When the reaction O-H* + Hf(MeCp)2Me(OMe) → O-Hf(MeCp)2Me* + MeOH (Hf(MeCp)2Me(OMe) = methoxo(methyl)bis(methylcyclopentadienyl)hafnium) on dried amorphous SiO2, with strained, exposed Si and 1.4 free OH per nm² (1.45 nm² cell) is calculated with r2SCAN+rVV10 (remark: not checked against measurements; one patch of a glass that a learned potential made; the gaseous product is hardly bound there; the slab has a lower form), the E(adsorbed products) − E(separated reactants) is -0.97 eV.
When Mo(CO)6 adsorbed on a full inhibitor layer of 1-hexyne (bound by BuCCH → C6H9* + ½ H2; 5.6 per nm²), less one molecule per cell, on clean TiN(100) (1.78 nm² cell, gas at 10 Pa) is calculated with transition-state theory on rev-vdW-DF2//r2SCAN+rVV10 (remark: not checked against measurements; with estimated vibrations), the log10 of the equilibrium fractional coverage by the intact molecule at 250 °C, ignoring reactions is -8.5.
We ran transition-state theory on optB88-vdW//r2SCAN+rVV10 on the reaction Mo(CO)6 → Mo(CO)5* + CO* at a full inhibitor layer of aniline (bound by aniline → C6H6N* + ½ H2; 2.7 per nm²) on bare W(110) (1.48 nm² cell, gas at 10 Pa) (remark: not checked against measurements; from a constrained structure, not a true saddle; the top may be a constrained point on the way into the layer; with estimated vibrations) and found that its log10(r_net / s⁻¹) per site at 150 °C, competing reactions neglected is -0.9, its log10(r_net / s⁻¹) per site at 250 °C, competing reactions neglected is -1.3 and its log10(r_net / s⁻¹) per site at 350 °C, competing reactions neglected is -1.5.
We ran optB88-vdW//r2SCAN+rVV10 on the reaction [C5H14NSi]* + Ru(EtCp)2 → EtCp* + [C5H14NSi]Ru(EtCp)* (Ru(EtCp)2 = bis(ethylcyclopentadienyl)ruthenium) at a full inhibitor layer of (dimethylamino)trimethylsilane (bound by SiMe3(NMe2) → SiC5H14N* + ½ H2; 2.2 per nm²) on Ru(101̄0) (clean surface) (0.92 nm² cell) (remark: not checked against measurements; from a constrained structure, not a true saddle; its electronic state is in doubt; r2SCAN+rVV10's magnetism here may be an artefact) and found that its transition-state level, with the zero of energy at the separated reactants is 3.65 eV and its activation barrier from the adsorbed state is 4.99 eV.
When Hf(NO3)4 adsorbed on a full inhibitor layer of acetic acid (bound by AcOH + OH* → C2H3O2* + H2O; 6.7 per nm²), less one molecule per cell, on amorphous HfO2 with 6.7 OH per nm² (1.19 nm² cell) is calculated with transition-state theory on r2SCAN+rVV10 (remark: not checked against measurements; one patch of a glass that a learned potential made; with estimated vibrations), the E_a(molecular desorption, 250 °C) in the Arrhenius rate law is 1.56 eV, the log10 of the prefactor of molecular desorption in s⁻¹ at 250 °C is 20.7, the lg(k_des/s⁻¹), molecular desorption, T = 150 °C is 2.1, the lg(k_des/s⁻¹), molecular desorption, T = 250 °C is 5.7 and the lg(k_des/s⁻¹), molecular desorption, T = 350 °C is 8.1.
We ran r2SCAN+rVV10 on TiI4 adsorbed on a full inhibitor layer of butanethiol (bound by BuSH → C4H9S* + ½ H2; 6.1 per nm²), less one molecule per cell, on Cu(111) (clean surface) (1.48 nm² cell) and found that its nearest-neighbor distance from the molecule's I to inhibitor H is 3.12 Å, its Ti height of the precursor above the pristine layer's top heavy atom is 2.0 Å and its Q_Bader(adsorbate) is -0.32 e.